Computed values

orthorhombic Zn(NH2)F in Pmm2 by r²SCAN+rVV10 => shear modulus G 11 GPa, Young's modulus (Y) 32 GPa